Simulation summary

Crystal, Symmetry, Case, Theory, Remark, Result
Hf3B2Bi, P6_3/mmc, "neutral boron vacancy (V_{B}), 36-atom cell", TM, -, density of states within about 0.4 eV of the Fermi level 0.373 states/eV per atom
MgAg2SiS4, I-42m, "neutral magnesium vacancy (V_{Mg}), 32-atom cell", r2SCAN+D4, "doubtful: the moment doesn't fit the electron count, so bands are partly filled on this k-mesh", computed widest gap near the Fermi level 1.787 eV; computed gap between filled and empty levels 0.000 eV
AgCu4, I4/mmm, "gold atom occupying a copper lattice site (Au_{Cu}) (next to 12 Cu), 1 in 20", MACE-MPA-0 (machine-learned potential), -, substitution energy -0.15 eV
TiNi4, I4/m, -, r2SCAN meta-GGA, -, formation energy -0.26 eV/atom
In4Al4AsP5Sb2, P1, -, HSE06 hybrid DFT, -, volume 25.2 Å³/atom
CaPtP, P6_3/mmc, "(11-20) slab, 4.0 Å film", rev-vdW-DF2, -, work function 3.98 eV
Cu9Al2Ge, P4/mmm, -, vdW-DF2, -, density of states within about 0.4 eV of the Fermi level 0.339 states/eV per atom
In3Se4, Fd-3m, -, DFT (PBEsol), -, formation energy -0.45 eV/atom